Calculated properties

hafnon (hafnium silicate), hafnium-site iron, energetically preferred configuration in each charge state
functional: DD-r2SCAN
remark: the spin is unsure; not checked against measurements
transition level above valence band (0/-1): 1.36 eV
pressure coefficient of the transition level's height above the valence band (0/-1): -4 meV/GPa
pressure coefficient of the transition level's depth below the conduction band (0/-1): 29 meV/GPa

4H-silicon carbide, complex of a silicon-on-carbon antisite and silicon-site magnesium, on the quasi-cubic site of C and the quasi-cubic site of Si, net spin 1 μB at charge -1 and 0 μB at charge -2
functional: HISS
remark: the pair isn't bound at some charges; this method missed its lab check
transition level above valence band (-1/-2): 2.72 eV
transition level below conduction band (-1/-2): 0.96 eV

HfZrO4 [Pc], Ta on Hf's site next to interstitial O, an ordered alloy, in its lowest form at each charge
functional: hybrid DFT (HSE06)
remark: not checked against measurements
transition level above valence band (-1/-2): 4.93 eV
pressure coefficient of the transition level's height above the valence band (-1/-2): 23 meV/GPa
pressure coefficient of the transition level's depth below the conduction band (-1/-2): -12 meV/GPa

α-quartz silica, complex of a missing oxygen atom and oxygen-site carbon, spin magnetic moments of 1 and 0 μB in charge states -1 and -2, respectively
functional: DD-r2SCAN
transition level above valence band (-1/-2): 8.22 eV
transition level below conduction band (-1/-2): 2.36 eV